Crystal; Theory; Bi-C internuclear separation (center-ligand) [Å]; Bi-I internuclear separation (center-ligand) [Å]; IAO atomic charge at the Bi centre [e]; Q_Bader of the central Bi [e]
gaseous BiMe2I; PBE0-D3(BJ); 2.244; 2.818; 0.73; 0.99